Calculated properties

Crystal & Symmetry & Method & Theoretical band gap with spin-orbit coupling [eV] \\
\hline
Y5Bi2 & C2/c & r2SCAN+rVV10 & 0.00 \\
cubic Cr$_4$HfW & F$\bar{4}$3m & r2SCAN & 0.00 \\
NiPdAu2Bi6 & P21/c & r2SCAN+rVV10 & 0.00 \\
tetragonal AmCm(PO$_4$)$_2$ & I$\bar{4}$m2 & r2SCAN & 0.42 \\
orthorhombic Bi$_2$F$_{11}$Sr & Ibam & HSE06 & 0.00 \\
trigonal CSnTiV & P$\bar{3}$m1 & r2SCAN & 0.00 \\
hexagonal Bi$_5$TiY$_3$ & P6$_3$/mcm & r2SCAN+rVV10 & 0.00 \\
BaSn3As3 & R-3 & r2SCAN+rVV10 & 0.00 \\